We ran r2SCAN on interstitial fluorine at the Σ3 (111)[1-10] symmetric tilt GB in IrAl (CsCl structure type) (lowest-energy site, one solute atom per 0.62 nm²) and found that its V_Vor(F solute) is 15.9 Å^3.